Calculated properties

With DFT (LDA), we obtain for K2PdSe2 [Cmc21, No. 36] (remark: doubtful) a hole eff. mass (directional harmonic avg.) of 2.763 mₑ.
Calculations on SnGe2C3Si2 [P1, No. 1] (biaxially strained by -1.2% in the (001) plane) with DFT-HSE06 yield a calculated lowest direct bandgap of 0.660 eV, a ΔE vs. the undeformed cell of 3.677 meV atom⁻¹ and an average in-plane normal stress (+ tensile, − compressive) of -3.478 GPa.
With rVV10, we obtain for SiH3Cl [Cmc21, No. 36] an E_f of -0.4 eV/atom.
With DFT-r2SCAN, we obtain for VNi [P4/mmm] an E_f of -0.2 eV/atom.
With PBEsol+U, we obtain for Ni2GeO4 [Fd-3m, No. 227] ([110] axis strained uniaxially by +3%) a magnetization M of 0.6 Bohr magnetons per atom.
With rVV10, we obtain for LaCoAuGa2 [P4/nmm] a N(E) within ~0.2 eV of E_F of 0.872 states/eV per atom.
Calculations on ordered PbS0.4Se0.2Te0.4 [I4mm, No. 107] with mTASK yield a reflectance at 589 nm of 39.75 %, a 589 nm refractive index of 4.349, an extinction coefficient k at 589 nm of 0.508, a 193 nm refractive index of 0.938 and an extinction coefficient k at 193 nm of 1.804.
Calculations on Cs2CuAuCl2Br4 [I4/mmm, No. 139] with DFT-r2SCAN yield an effective mass of electrons of 0.30 mₑ.
Calculations on ZrNbC2 [P4/mmm] with PBEsol+SOC yield a N(E) within ~0.2 eV of E_F of 0.322 states/eV per atom and an average electron speed at the Fermi level of 6.582 10⁵ m/s.
Calculations on B4N2AsSb [P-4m2, No. 115] with DFT-r2SCAN yield an E_f of 0.4 eV/atom.
Calculations on Ca2SnO4 [Pbam, No. 55] (biaxially strained by +1% in the (100) plane) with HSE06+BSE yield a RI at 589 nm (incl. excitons) of 2.032.
In experiments on Fe3Pt (Cu3Au (L1_2) type, ordered, Pm-3m), the saturation moment per atom is 2.2 μB (extrapolated to 0 K, magnetization). With PBEsol+SOC, we obtain for Fe3Pt [P2/m, No. 10] a magnetization M of 2.1 Bohr magnetons per atom.